N on an interstitial site at the (131) twin boundary in C54-structured TiSi2, most stable interstitial site, one solute atom per 0.73 nm², with a the shortest axis and c the longest | r2SCAN (remark: not checked against measurements) | segregation energy from an interstitial site in bulk TiSi2 (negative if bound) -1.00 eV